First-principles data

At the r2SCAN+rVV10 level, the removal of one surface atom as MoF6(g) on F-covered Mo(100) at a coverage of 10.1 F atoms/nm², starting from the clean surface (0.79 nm² surface cell) (remark: not checked against measurements; an upper bound; r2SCAN+rVV10's magnetism here may be an artefact) shows an E_rem, lowest value among the sites found, any ligands sourced from the surface of 9.16 eV. At the RPBE//r2SCAN+rVV10 level, the removal of one surface atom as InH(g) on clean InP(110) surface after uptake of 2.7 H atoms/nm² (1.47 nm² surface cell) (remark: not checked against measurements; an upper bound) shows an E_rem, lowest value among the sites found, any ligands sourced from the surface of 2.74 eV. At the r2SCAN+rVV10 level, the removal of one surface atom as Pd(g) on H-covered Pd(111) at a coverage of 5.1 H atoms/nm², starting from the clean surface (0.79 nm² surface cell) (remark: not checked against measurements; an upper bound; its electronic state is in doubt; r2SCAN+rVV10's magnetism here may be an artefact) shows an E_rem, lowest value among the sites found, any ligands sourced from the surface of 5.51 eV. At the r2SCAN+rVV10 level, the removal of one surface atom as AlF3(g) on clean NiAl(110) surface after uptake of 26.0 F atoms/nm² (0.92 nm² surface cell) (remark: not checked against measurements; a rebuilt layer, which a real surface needn't reach; an upper bound) shows an E_rem, lowest value among the sites found, any ligands sourced from the surface of 3.45 eV. According to HSE06//r2SCAN+rVV10, the removal of one surface atom as SiCl(g) on Si(100)(2×1)-H (one H atop each dimer atom) with 5.1 Cl per nm² substituted for H (1.18 nm² surface cell) (remark: not checked against measurements; an upper bound) has an E_rem, lowest value among the sites found, any ligands sourced from the surface of 6.00 eV. At the rev-vdW-DF2//r2SCAN+rVV10 level, the removal of one surface atom as InF3(g) on rearranged form of amorphous InGaZnO4 with OH, after replacing 6.9 OH per nm² by F (1.16 nm² cell) (remark: not checked against measurements; an upper bound; one patch of a glass that a learned potential made) shows an E_rem, lowest value among the sites found, any ligands sourced from the surface of 4.31 eV. At the rev-vdW-DF2//r2SCAN+rVV10 level, the removal of one surface atom as InCl3(g) on hydroxylated bixbyite In2O3(111) [3.4 bridging OH nm⁻², 2.3 OH nm⁻² → Cl] (1.78 nm² surface cell) (remark: not checked against measurements; an upper bound) shows an E_rem, lowest value among the sites found, any ligands sourced from the surface of 7.54 eV. At the r2SCAN+rVV10 level, the removal of one surface atom as Ir(g) on I-covered Ir(111) at a coverage of 3.9 I atoms/nm², starting from the clean surface (0.76 nm² surface cell) (remark: not checked against measurements; an upper bound) shows an E_rem, lowest value among the sites found, any ligands sourced from the surface of 8.70 eV. According to RPBE//r2SCAN+rVV10, the removal of one surface atom as RuO4(g) on O-covered Ru(0001) at a coverage of 7.9 O atoms/nm², starting from the clean surface (0.76 nm² surface cell) (remark: not checked against measurements; an upper bound) has an E_rem, lowest value among the sites found, any ligands sourced from the surface of 6.68 eV. According to rev-vdW-DF2//r2SCAN+rVV10, the removal of one surface atom as ZnCl2(g) on w-ZnO(10-10) (wurtzite) following HCl adsorption on the clean surface to θ = 3.0 nm⁻² (1.34 nm² surface cell) (remark: not checked against measurements; an upper bound) has an E_rem, lowest value among the sites found, any ligands sourced from the surface of 3.14 eV. At the rev-vdW-DF2//r2SCAN+rVV10 level, the removal of one surface atom as Cu(g) on S-covered Cu(111) at a coverage of 9.1 S atoms/nm², starting from the clean surface (0.66 nm² surface cell) (remark: not checked against measurements; a rebuilt layer, which a real surface needn't reach; an upper bound) shows an E_rem, lowest value among the sites found, any ligands sourced from the surface of 3.61 eV. According to rev-vdW-DF2//r2SCAN+rVV10, the removal of one surface atom as GeBr(g) on initially bare Ge(100), with buckled dimers (p(2×2)), after adsorbing 6.3 Br per nm² (1.28 nm² cell) (remark: not checked against measurements; an upper bound) has an E_rem, lowest value among the sites found, any ligands sourced from the surface of 3.96 eV. At the RPBE//r2SCAN+rVV10 level, the removal of one surface atom as H2O(g) on SiO2(101) (α-cristobalite, 4.9 single silanols per nm² as prepared) after adsorption of HF to a coverage of 2.5 per nm² (1.63 nm² surface cell) (remark: not checked against measurements; an upper bound) shows an E_rem, lowest value among the sites found, any ligands sourced from the surface of 0.43 eV. At the RPBE//r2SCAN+rVV10 level, the removal of one surface atom as AlBr3(g) on α-Al2O3(0001) following HBr adsorption on the bare surface to θ = 10.2 nm⁻² (1.37 nm² surface cell) (remark: not checked against measurements; a rebuilt layer, which a real surface needn't reach; an upper bound) shows an E_rem, lowest value among the sites found, any ligands sourced from the surface of -1.34 eV. According to r2SCAN+rVV10, the removal of one surface atom as YF3(g) on bixbyite-type Y2O3(111) with 9.3 HF per nm² adsorbed on the clean surface (1.94 nm² surface cell) (remark: not checked against measurements; a rebuilt layer, which a real surface needn't reach; an upper bound) has an E_rem, lowest value among the sites found, any ligands sourced from the surface of 5.51 eV. At the rev-vdW-DF2//r2SCAN+rVV10 level, the removal of one surface atom as Al(g) on S-covered Al(111) at a coverage of 14.5 S atoms/nm², starting from the clean surface (0.83 nm² surface cell) (remark: not checked against measurements; a rebuilt layer, which a real surface needn't reach; an upper bound) shows an E_rem, lowest value among the sites found, any ligands sourced from the surface of 3.60 eV. According to rev-vdW-DF2//r2SCAN+rVV10, the removal of one surface atom as GaF3(g) on GaN(0001) with a mixed termination of 75% Ga–OH and 25% Ga–H2O, after F replaces 5.7 × 10¹⁴ OH per cm² (1.05 nm² surface cell) (remark: not checked against measurements; an upper bound; the polar slab has an unscreened field; the starting surface has a lower form) has an E_rem, lowest value among the sites found, any ligands sourced from the surface of 6.34 eV. According to rev-vdW-DF2//r2SCAN+rVV10, the removal of one surface atom as H2O(g) on hydroxylated monoclinic HfO2 (001) surface with 7.6 bridging OH/nm², after uptake of 3.8 HF/nm² (1.05 nm² surface cell) (remark: not checked against measurements; an upper bound) has an E_rem, lowest value among the sites found, any ligands sourced from the surface of 1.23 eV. At the RPBE//r2SCAN+rVV10 level, the removal of one surface atom as SiH4(g) on (010)-oriented NiSi (Pnma axes, b shortest) with 28.3 hydrogen atoms per square nanometer adsorbed on its previously bare surface (1.13 nm² surface cell) (remark: not checked against measurements; a rebuilt layer, which a real surface needn't reach; an upper bound; the starting surface has a lower form) shows an E_rem, lowest value among the sites found, any ligands sourced from the surface of 0.26 eV. According to r2SCAN+rVV10, the removal of one surface atom as Ni(g) on initially bare Ni(111), after adsorbing 4.8 Cl per nm² (0.62 nm² cell) (remark: not checked against measurements; an upper bound; its electronic state is in doubt) has an E_rem, lowest value among the sites found, any ligands sourced from the surface of 5.94 eV. According to RPBE//r2SCAN+rVV10, the removal of one surface atom as NH3(g) on AlN(10-10), with one F on each top Al and one H on each top N, after adsorbing 1.1 HF per nm² (0.93 nm² surface cell) (remark: not checked against measurements; an upper bound) has an E_rem, lowest value among the sites found, any ligands sourced from the surface of 1.72 eV. At the HSE06//r2SCAN+rVV10 level, the removal of one surface atom as GeCl4(g) on Si0.5Ge0.5(100)-(2×1), with one H on each dimer atom, after replacing 6.5 H per nm² by Cl (1.23 nm² surface cell) (remark: not checked against measurements; an upper bound; one random arrangement of the alloy) shows an E_rem, lowest value among the sites found, any ligands sourced from the surface of 6.33 eV. At the r2SCAN+rVV10 level, the removal of one surface atom as WO(g) on O-covered W(110) at a coverage of 21.2 O atoms/nm², starting from the clean surface (0.85 nm² surface cell) (remark: not checked against measurements; a rebuilt layer, which a real surface needn't reach; an upper bound; this coverage is unstable against its neighbours, or a lower structure was missed) shows an E_rem, lowest value among the sites found, any ligands sourced from the surface of 8.69 eV. According to r2SCAN+rVV10, the removal of one surface atom as SnF4(g) on fluorinated rutile SnO2(110), with 4.7 terminal F and 4.7 bridging F per nm², after adsorbing 0.8 HF per nm² (1.29 nm² cell) (remark: not checked against measurements; an upper bound; sensitive to the slab's thickness) has an E_rem, lowest value among the sites found, any ligands sourced from the surface of 5.95 eV.